- a Ga vacancy near the interface of Al2O3 on Ga-terminated GaAs(001), 3.2 Å into the GaAs from interface 1, the upper cation-terminated (001) face of GaAs against Al2O3, at a site bonded to 4 As: r2SCAN (remark: one site in one model; a metastable level in HSE06; not converged with the cell's size; the same calculation in HSE06 missed its lab check) trap energy E<sub>T</sub> − E<sub>V</sub> for the -2/-3 transition, with respect to the GaAs valence band 0.56 eV